Calculated properties

hexagonal GaN (P63mc) with Bi substituting for 6.25% of the N atoms (2.7×10²¹ cm⁻³) (non-SOC calculation, ordered array of neutral impurities, host at its undoped r2SCAN lattice constants) was studied in HSE06 on r2SCAN geometries (remark: not checked against measurements), where its calculated mean energy of the third-lowest impurity band in the gap (above the valence band edge) equals 2.26 eV, its calculated bottom of the third-lowest impurity band in the gap (above the valence band edge) equals 1.36 eV, its calculated top of the third-lowest impurity band in the gap (above the valence band edge) equals 2.94 eV, its filling of the third-lowest impurity band in the gap equals 100 %, its share on Bi of the third-lowest impurity band in the gap equals 38 % and its share on Bi's neighbors of the third-lowest impurity band in the gap equals 24 %.